{"formula": "Ti4HfRu intermetallic", "sg": "P4/mmm", "xc": "r²SCAN", "ρ × λ parallel to the c axis [10⁻¹⁶ Ω m²]": 18.84}
{"formula": "Al2HfZn3", "sg": "P4/mmm", "xc": "r²SCAN", "ρ × λ parallel to the c axis [10⁻¹⁶ Ω m²]": 46.28}
{"formula": "SrNiZnGe2 (strontium nickel zinc germanide)", "sg": "I4mm", "xc": "r²SCAN", "ρ × λ parallel to the c axis [10⁻¹⁶ Ω m²]": 18.38}
{"formula": "ZnNiP (zinc nickel phosphide)", "sg": "P4/nmm", "xc": "r²SCAN", "ρ × λ parallel to the c axis [10⁻¹⁶ Ω m²]": 17.16}